Simulation summary

monoclinic hafnia, pair made of hydrogen in an interstitial position and hafnium-site silicon, total magnetization (μB): 0 for q = +1, 1 for q = 0 by DFT-r2SCAN (remark: one charge is never the lowest (negative U); one vibration describes it poorly; such values missed their lab check) -> Huang–Rhys factor S for relaxation in charge state +1 from the geometry of charge state 0 48, effective phonon frequency ħΩ for charge state +1 in the +1/0 configuration coordinate diagram 54 meV, effective phonon frequency ħΩ for charge state 0 in the +1/0 configuration coordinate diagram 30 meV
beta-Ga2O3 (C2/m), interstitial O, net spin 0 μB at charge 0 and 1 μB at charge -1, in a metastable form at charge 0 by DFT-r2SCAN (remark: one charge is never the lowest (negative U); one vibration describes it poorly; such values missed their lab check) -> Huang–Rhys factor S for relaxation in charge state 0 from the geometry of charge state -1 62, effective phonon frequency ħΩ for charge state 0 in the 0/-1 configuration coordinate diagram 31 meV, effective phonon frequency ħΩ for charge state -1 in the 0/-1 configuration coordinate diagram 34 meV
HZO (Pc), pair made of a vacancy on the oxygen sublattice and hafnium-site gallium, at an O site coordinated by 2 Hf and 1 Zr (mean distance 2.11 Å), magnetic moment 1 μB in charge state 0 and 0 μB in charge state -1 by DFT-r2SCAN (remark: one charge is never the lowest (negative U); one vibration describes it poorly; such values missed their lab check) -> Huang–Rhys factor S for relaxation in charge state 0 from the geometry of charge state -1 63, effective phonon frequency ħΩ for charge state 0 in the 0/-1 configuration coordinate diagram 22 meV, Huang–Rhys factor S for relaxation in charge state -1 from the geometry of charge state 0 67, effective phonon frequency ħΩ for charge state -1 in the 0/-1 configuration coordinate diagram 19 meV
α-quartz silicon dioxide (P3221), boron in an interstitial position, total magnetization (μB): 0 for q = +3, 1 for q = +2 by DD-r2SCAN (remark: one charge is never the lowest (negative U); an unsure charge correction; one vibration describes it poorly; such values missed their lab check) -> Huang–Rhys factor S for relaxation in charge state +3 from the geometry of charge state +2 56, effective phonon frequency ħΩ for charge state +3 in the +3/+2 configuration coordinate diagram 66 meV, effective phonon frequency ħΩ for charge state +2 in the +3/+2 configuration coordinate diagram 48 meV, emission bandwidth at 0 K for hole capture by a center of charge +2 0.70 eV